Computed values

According to DFT-PBEsol, hexagonal Co2PBr (space group P-6m2, #187) has a lowest optical phonon at the zone centre (negative if imaginary) of 50.40 cm⁻¹.
At the DFT-PBE level, orthorhombic Ta2Mo (space group Fmmm, #69) shows a lowest optical phonon at the zone centre (negative if imaginary) of 98.63 cm⁻¹.
At the PET-OMat-S (machine-learned potential) level, MgPbSSe (space group R3m) shows a lowest optical phonon at the zone centre (negative if imaginary) of 67.34 cm⁻¹.
According to MEAM (force field), orthorhombic PtCu5 (space group Cmmm, #65) has a lowest optical phonon at the zone centre (negative if imaginary) of 102.1 cm⁻¹.
At the MACE-MPA-0 (machine-learned potential) level, orthorhombic ZrPtSi2 (space group Pmn21, #31) shows a lowest optical phonon at the zone centre (negative if imaginary) of 50.56 cm⁻¹.
According to MACE-MPA-0 (machine-learned potential), BaAl2P2 (space group P63/mmc) has a lowest optical phonon at the zone centre (negative if imaginary) of 50.45 cm⁻¹.
At the PET-OMat-S (machine-learned potential) level, monoclinic PtNiGeSi (space group P21/m, #11) shows a lowest optical phonon at the zone centre (negative if imaginary) of 81.17 cm⁻¹.
At the DFT-PBEsol level, tetragonal TiRuNiAl (space group P4mm, #99) shows a lowest optical phonon at the zone centre (negative if imaginary) of 171.8 cm⁻¹.
At the PET-MAD-S 1.6 (machine-learned potential) level, tetragonal Th2Al (space group I4/mcm, #140) shows a lowest optical phonon at the zone centre (negative if imaginary) of 58.79 cm⁻¹.
According to PET-OMat-S (machine-learned potential), orthorhombic ordered TaAs0.5P0.5 (space group Imm2, #44) has a lowest optical phonon at the zone centre (negative if imaginary) of 127.4 cm⁻¹.
According to PET-OMat-S (machine-learned potential), IrPd3 (space group P-3m1) has a lowest optical phonon at the zone centre (negative if imaginary) of 56.44 cm⁻¹.
At the PBE+D3 level, rhombohedral ordered Mg0.5Zn0.5Se (space group R3m, #160) shows a lowest optical phonon at the zone centre (negative if imaginary) of 56.44 cm⁻¹.
According to PET-OMAD-S (machine-learned potential), SrMgSe2 (space group P4/mmm) has a lowest optical phonon at the zone centre (negative if imaginary) of -51.26 cm⁻¹.
According to SevenNet-l3i5+D3(BJ) (machine-learned potential), monoclinic HfZrSeS5 (space group Pm, #6) has a lowest optical phonon at the zone centre (negative if imaginary) of 56.96 cm⁻¹.
At the DFT-PBEsol level, tetragonal SrCuNiAs2 (space group I-4m2, #119) shows a lowest optical phonon at the zone centre (negative if imaginary) of 25.67 cm⁻¹.
At the DFT-PBEsol level, cubic LuReNiAl (space group F-43m, #216) shows a lowest optical phonon at the zone centre (negative if imaginary) of 143.4 cm⁻¹.